Relaxed structures from a DFT study of these cases:
- atomic H on the Al/Ru-terminated RuAl(110) surface; 1.3 H atoms/nm²
- subsurface interstitial H under the Al/Ru-terminated RuAl(110) surface; 1.3 H atoms/nm²
- inward diffusion of H at the Al/Ru-terminated RuAl(110) surface; 1.3 H atoms/nm²
- outward diffusion of H at the Al/Ru-terminated RuAl(110) surface; 1.3 H atoms/nm²
- the transition state for diffusion of H into the Al/Ru-terminated RuAl(110) surface; 1.3 H atoms/nm²

They can include metastable forms, forms that only their symmetry keeps from distorting, and reference structures, such as a clean host or a free molecule. Many lattices were held, and may come from another functional. Learned potentials proposed many of the starting structures, and made any amorphous part.

A slab (36 Al, 1 H and 36 Ru atoms), relaxed in rev-vdW-DF2 with the first 24 atoms held:
73
Lattice="8.9748 0 0 -2.9916 8.4615 0 0 0 24.1" pbc="T T F"
Ru 4.487 0 5.5
Al 1.994 0.705 5.5
Ru -0.499 1.41 5.5
Al 5.983 2.115 5.5
Ru 3.49 2.821 5.5
Al 0.997 3.526 5.5
Ru -1.496 4.231 5.5
Al 4.986 4.936 5.5
Ru 2.493 5.641 5.5
Al 0 6.346 5.5
Ru -2.493 7.051 5.5
Al 3.989 7.756 5.5
Al 0 0 7.615
Ru 6.482 0.705 7.615
Al 3.989 1.41 7.615
Ru 1.496 2.115 7.615
Al -0.997 2.821 7.615
Ru 5.485 3.526 7.615
Al 2.992 4.231 7.615
Ru 0.499 4.936 7.615
Al -1.994 5.641 7.615
Ru 4.487 6.346 7.615
Al 1.994 7.051 7.615
Ru -0.499 7.756 7.615
Al 1.988 0.707 9.712
Ru 8.469 1.409 9.734
Al 5.976 2.12 9.71
Ru 3.485 2.834 9.709
Al 0.992 3.524 9.709
Ru -1.495 4.231 9.726
Al 4.99 4.936 9.719
Ru 2.494 5.636 9.726
Al 0.001 6.343 9.714
Ru -2.489 7.048 9.727
Al 3.991 7.743 9.701
Ru 1.495 8.457 9.726
Ru 6.529 0.7 11.8
Al 3.906 1.436 11.779
Ru 1.475 2.127 11.835
Ru 5.485 3.517 11.845
Ru 0.502 4.932 11.838
Al -1.993 5.636 11.849
Ru 4.492 6.343 11.842
Al 1.997 7.037 11.845
Ru -0.492 7.748 11.835
Al -1.002 2.832 11.855
Al 2.995 4.23 11.853
Al -2.969 8.452 11.853
H 5.28 0.928 12.903
Al 1.984 0.711 13.934
Al 4.993 4.931 13.95
Al 0 6.333 13.944
Ru -0.495 1.409 13.956
Al 6.029 2.189 14.031
Ru 3.5 2.81 13.953
Al 1.008 3.524 13.952
Ru -1.477 4.245 13.959
Ru 2.502 5.641 13.956
Ru -2.487 7.047 13.956
Al 4.003 7.749 13.959
Ru 1.464 8.431 14.006
Ru -0.471 7.774 16.042
Ru 6.497 0.698 16.063
Al 4.014 1.439 16.094
Ru 1.507 2.108 16.053
Al -0.987 2.822 16.081
Ru 5.493 3.563 16.085
Al 2.997 4.225 16.061
Ru 0.512 4.93 16.056
Al -1.967 5.659 16.072
Ru 4.504 6.338 16.053
Al 2.019 7.032 16.105
Al -2.979 8.458 16.065

A slab (36 Al, 1 H and 36 Ru atoms), relaxed in rev-vdW-DF2 with the first 24 atoms held:
73
Lattice="8.9748 0 0 -2.9916 8.4615 0 0 0 24.1" pbc="T T F"
Ru 4.487 0 5.5
Al 1.994 0.705 5.5
Ru -0.499 1.41 5.5
Al 5.983 2.115 5.5
Ru 3.49 2.821 5.5
Al 0.997 3.526 5.5
Ru -1.496 4.231 5.5
Al 4.986 4.936 5.5
Ru 2.493 5.641 5.5
Al 0 6.346 5.5
Ru -2.493 7.051 5.5
Al 3.989 7.756 5.5
Al 0 0 7.615
Ru 6.482 0.705 7.615
Al 3.989 1.41 7.615
Ru 1.496 2.115 7.615
Al -0.997 2.821 7.615
Ru 5.485 3.526 7.615
Al 2.992 4.231 7.615
Ru 0.499 4.936 7.615
Al -1.994 5.641 7.615
Ru 4.487 6.346 7.615
Al 1.994 7.051 7.615
Ru -0.499 7.756 7.615
Al 1.994 0.706 9.712
Ru -0.498 1.412 9.728
Al 5.983 2.116 9.715
Ru 3.487 2.836 9.707
Al 0.995 3.526 9.715
Ru -1.496 4.23 9.728
Al 4.992 4.937 9.721
Ru 2.496 5.643 9.723
Al -0.001 6.344 9.714
Ru -2.491 7.051 9.727
Al 3.995 7.759 9.721
Ru 1.503 8.448 9.706
Al 3.957 1.398 11.732
Al 0 0.001 11.847
Ru 6.478 0.713 11.848
Ru 1.496 2.119 11.841
Ru 5.484 3.518 11.849
Al 2.993 4.237 11.837
Ru 0.5 4.939 11.834
Al 6.978 5.639 11.847
Ru 4.491 6.348 11.843
Al 1.999 7.049 11.837
Ru -0.498 7.753 11.839
Al -0.994 2.824 11.852
H 4.406 1.561 13.504
Al 1.996 0.698 13.948
Al 0.988 3.54 13.943
Al 5.001 4.941 13.949
Al 0 6.34 13.946
Al 4.006 7.766 13.948
Ru -0.471 1.41 13.956
Al 6.086 2.149 13.999
Ru 3.465 2.872 13.969
Ru -1.482 4.248 13.958
Ru 2.504 5.648 13.956
Ru -2.488 7.053 13.957
Ru 1.512 8.411 13.968
Ru 1.508 2.127 16.048
Ru 4.503 6.357 16.047
Al 0.019 0.008 16.077
Ru 6.493 0.697 16.068
Al 4.001 1.415 16.105
Al -0.989 2.821 16.08
Ru 5.49 3.537 16.066
Al 2.998 4.256 16.102
Ru 0.5 4.936 16.055
Al -1.984 5.649 16.08
Al 2.008 7.036 16.102
Ru -0.485 7.76 16.055
